Calculated properties

| formula | symmetry | system | functional | remark | result |
|---|---|---|---|---|---|
| amorphous Al$_2$O$_3$ with 7.2 F atoms/nm² | - | F atom (bonded to C; F-C 1.30 Å; one of 4 alike) of intact adsorbed hexafluorobutadiene, surface coverage 0.90 nm⁻² | HSE06 ΔSCF on r2SCAN+rVV10 geometries | not checked against measurements; one small patch, and a learned potential made the glass; the surface is metastable, as it has a lower form | core-level F 1s binding-energy shift (relative to F bonded to C in gaseous C4F6, F-C 1.31 Å) 0.04 eV |
| Nb-substituted SrZrO$_3$ perovskite (2 Nb replacing Zr, 1 Sr vacancy, 8-f.u. cell) | - | zero-stress geometry in P1, lowest-energy atomic arrangement found, axes chosen so that a$_{pc}$ ≤ b$_{pc}$ ≤ c$_{pc}$ | r2SCAN+rVV10 | not checked against measurements; includes local shifts around the defects | mean polar displacement of Zr along a 0.005 Å; mean polar displacement of Zr along b 0.009 Å; mean polar displacement of Zr along c 0.027 Å |
| gallium nitride (GaN) | - | Re$_{Ga}$, charge +3, spin 1/2, about Cs symmetry, nucleus: Ga with 4 N at 1.91 to 2.09 Å, 3.29 Å from the atom with the most spin | DD-PBE0 on HSE06 geometries | the isotropic part lacks core polarization | isotropic ⁶⁹Ga hyperfine coupling a 5.59 MHz; axial ⁶⁹Ga hyperfine coupling b (A∥ = a + 2b) 0.53 MHz |
| amorphous In-Zn mixed oxide with a molar In-to-Zn ratio of 1:3 | - | O atom (bonded to 1 In and 3 Zn at 1.94 to 2.20 Å), pristine structure from quench run 5 | LAK on r2SCAN geometries | such values missed their lab check; a learned potential made the glass | quadrupole coupling C_Q of ¹⁷O 2.41 MHz |
| SiO$_2$/Si$_{0.5}$Ge$_{0.5}$(001) interface with the Si$_{0.5}$Ge$_{0.5}$ strained to Si | - | Si dangling bond (backed by two Si and one Ge, a centre of the Pb family) near the interface, 0.9 Å into the Si0.5Ge0.5 from interface 1, total charge 0, reaction: Si• + HCl → Si-Cl + H | HISS | one path at one site in one model; a route with other bond changes is lower; the released atom ends up bonded, not free; not checked against measurements | energy of the transition state relative to the neutral dangling bond alone and HCl in the gas 1.28 eV |
| decomposition of adsorbed SiI$_2$OH to adsorbed SiIOH and adsorbed I on the silicon-terminated (10$\bar{1}$1) face of hexagonal MoSi$_2$ | - | - | rev-vdW-DF2 | the barrier may be too low, as DFT didn't follow the whole path | Si-I distance in the transition state (breaking bond) 3.37 Å; magnitude of the transition state's imaginary frequency (rigid slab) 47 cm-1; net Bader charge on the adsorbate in the transition state -0.61 e; zero-point correction to the forward barrier -0.02 eV |
| Zn diffusion along the coincidence interface of Ru(0001) with O-terminated α-quartz SiO2(0001) | - | 13:4 supercell match, relative rotation 13.9°, with the strain (-0.9% and -0.9%) applied to SiO$_2$ | RPBE | the same calculation in r2SCAN missed its lab check; an idealized interface | energy of the substitutional Zn above the most stable state of Zn there 0.00 eV; energy of the pair of substitutional Zn and a vacancy on Ru sites above the most stable state of Zn there 0.18 eV |
| InAl3P4 | P-43m | Nb on In's site, an ordered alloy, with the pure elements as reservoirs | hybrid DFT (HSE06) | a hybrid suits this metal reservoir poorly; not checked against measurements | formation energy with Fermi level in mid gap 1.17 eV; most stable charge with Fermi level in mid gap 0.00 e; formation energy with Fermi level at valence band top (charge +2) -0.06 eV; formation energy with Fermi level at valence band top (charge +1) 0.24 eV; formation energy with Fermi level at valence band top (charge 0) 1.17 eV; formation energy with Fermi level at valence band top (charge -1) 3.56 eV |
| Si(110), with one H on each top Si atom, after replacing 4.8 H per nm² by I | - | reaction H(surface) + 1/2 I2(g) → I(surface) + 1/2 H2(g), 1.25 nm² cell | HSE06//r2SCAN+rVV10 | r2SCAN+rVV10 missed its lab check on metals | mean reaction energy (from zero up to this coverage) -0.56 eV |
| the reactant complex of the gas-phase ligand exchange InH2Cl + AlH3 → InH3 + AlH2Cl | - | singlet | PW6B95-D3(BJ)//ωB97X-D3(BJ) | not checked against measurements | enthalpy at 298 K relative to the separated reactants -98.0 kJ/mol |
| amorphous Pd$_{80}$Si$_{20}$ with one Pd atom replaced by Ta | - | arithmetic mean over sites | DFT (r2SCAN) | a learned potential made the glass | Bader charge of Ta 1.59 e; Bader volume of Ta 13.0 Å³; magnetic moment of Ta 0 μB; distance from Ta to its nearest atom 2.60 Å |
| bare bixbyite In2O3(111) | - | recoil ejection of O from the surface, 25° off-normal (outward) kick at a random open azimuth to the topmost O with 3 O-In bonds to the surface, 7.03 eV, one trajectory, 1.78 nm² cell, 0 K | r2SCAN molecular dynamics | - | magnetic moment within the O's atomic spheres (at 7.05 fs) 0.00 μB; magnetic moment within the O's atomic spheres (at 14.23 fs) 0.00 μB; magnetic moment within the O's atomic spheres (at 25.15 fs) 1.07 μB; magnetic moment within the O's atomic spheres (at 38.99 fs) 1.24 μB; magnetic moment within the O's atomic spheres (at 58.45 fs) 1.36 μB |